DFT results

Q: What does r2SCAN give for Cu3CaBa4O9 (No. 223)?
A: The wavelength (dip in reflectance) is 670 nm and the reflectance (dip in reflectance) is 6 %.

Q: What does r2SCAN give for PdCoSc2 (No. 123)?
A: The wavelength (dip in reflectance) is 550 nm and the reflectance (dip in reflectance) is 38 %.